At the LDA level, a free-standing 2D crystal of MnBi2Te4 (two monolayers stacked with a 180° twist, tellurium above bismuth) (remark: doubtful) shows a conduction band minimum below the vacuum level of 4.55 eV.

According to r2SCAN+D3(BJ), a free-standing 2D crystal of GaS (gallium(II) sulfide) (bilayer, one layer rotated by 180°, S at the hollow site) has a conduction band minimum below the vacuum level of 3.70 eV.

At the PBE+D3(BJ) level, a free-standing 2D crystal of PtSSe (parallel-stacked bilayer, Se on top of Pt) (remark: doubtful) shows a conduction band minimum below the vacuum level of 5.30 eV.

According to PBE+D3(BJ), a free-standing 2D crystal of WS2 (tungsten disulfide) (bilayer, parallel stacking, S over S) has a conduction band minimum below the vacuum level of 3.82 eV.

At the PBE+D3(BJ) level, a free-standing 2D crystal of Bi2Se3 (bismuth(III) selenide) (bilayer, parallel stacking, Se over Se) shows a conduction band minimum below the vacuum level of 5.00 eV.

At the HSE06@PBE level, a free-standing 2D crystal of InGaSSe (remark: doubtful) shows a conduction band minimum below the vacuum level of 4.21 eV.

At the PBE+D3(BJ) level, a free-standing 2D crystal of InGaSeTe (remark: doubtful) shows a conduction band minimum below the vacuum level of 4.46 eV.

According to PBE+D3(BJ), a free-standing 2D crystal of ordered In0.5Ga0.5Se (remark: doubtful) has a conduction band minimum below the vacuum level of 4.44 eV.